First-principles data

formula; space group; system; functional; net spin magnetization integrated over the cell [Bohr magnetons]; max. atomic spin moment ms [Bohr magnetons]
KNaTiF₆; P312; neutral vacancy on the F sublattice (VF), 27-atom host supercell; r²SCAN; 1; 0.573